Calculated properties

## MgCdHF3 [Cmcm]
DFT-PBEsol results
energy of formation: -2.08 eV per atom

## Sc$_{3}$GaO$_{6}$ [No. 155], R32 order with 38% unlike pairs
DFT (LDA) results
energy of formation: -3.49 eV per atom

## MgGd$_{4}$Co [No. 216]
PBE+U results
energy of formation: -0.11 eV per atom

## Zr$_{4}$AlN$_{3}$ [No. 194]
DFT-PBEsol results
remark: doubtful: it includes the strain energy of another functional's geometry
energy of formation: -1.78 eV per atom

## CoPdGeSi [No. 99]
LAK results
energy of formation: 0.01 eV per atom

## SnGe$_{2}$Se$_{3}$ [No. 8]
DFT-r2SCAN results
energy of formation: -0.24 eV per atom

## NaInCu$_{2}$O$_{4}$ [No. 38]
DFT-PBEsol results
energy of formation: -0.91 eV per atom

## Ti$_{2}$CS$_{2}$ [No. 139]
PET-MAD-S 1.6 (machine-learned potential) results
remark: doubtful: it includes the strain energy of another functional's geometry
energy of formation: -0.90 eV per atom